DFT results

Within hybrid DFT (HSE06), interstitial B in 3C-SiC (F-43m) is found to have a distance from the B atom to its nearest neighbour, C (charge +2) of 1.65 Å and a distance from the B atom to its nearest neighbour, C (charge +1) of 1.69 Å. Within optB88-vdW//r2SCAN+rVV10, the reaction Ru(EtCp)(dmpd) → Ru(dmpd)* + EtCp* (Ru(EtCp)(dmpd) = (2,4-dimethylpentadienyl)(ethylcyclopentadienyl)ruthenium) at a full inhibitor layer of butanethiol (bound by BuSH → C4H9S* + ½ H2; 5.6 per nm²), less one molecule per cell, on bare TiN(100) slab (lateral cell area: 1.78 nm²) (remark: not checked against measurements; from a constrained structure, not a true saddle; its electronic state is in doubt; the reference layer relaxed to a lower form) is found to have an activation barrier (from the adsorbed state) of 6.51 eV.